| Crystal | System | Functional | Remark | Result |
|---|---|---|---|---|
| S-for-N substitution at a threefold N bonded to two Al and one Ga, close to the interface between SiO2 and the polar faces of Al0.25Ga0.75N | 1.0 Å deep in Al0.25Ga0.75N, interface 2, N-face (000-1) Al0.25Ga0.75N/SiO2 | hybrid DFT (HSE06) | one site in one model; not checked against measurements | passivation reaction energy (negative if exothermic) exchanging atoms with orthorhombic S8 and N2 molecules (Fermi level at mid-gap of Al0.25Ga0.75N) -1.10 eV |
| •N≡Ga3 dangling bond with the N replaced by S, near the interface of SiO2 on polar-face GaN | 1.1 Å deep in GaN, interface 2, N-face (000-1) GaN/SiO2 | HISS | one site in one model; not checked against measurements | passivation reaction energy (negative if exothermic) exchanging atoms with orthorhombic S8 and N2 molecules (Fermi level at mid-gap of GaN) -1.56 eV |